Simulation summary

## Rb2NaKH4 in Cmmm
rev-vdW-DF2 results
formation energy: -0.06 eV per atom

## Cs3Au3P2 in R-3m, +0.75% uniaxial strain along [11-20]
r2SCAN results
calculated band gap: 1.40 eV

## Ti6Ga2N in P-3m1
LDA results
remark: doubtful: it includes the strain energy of another functional's geometry
formation energy: -0.83 eV per atom

## rhombohedral CsInS2 in R-3m
r2SCAN results
volume: 27.1 Å³ per atom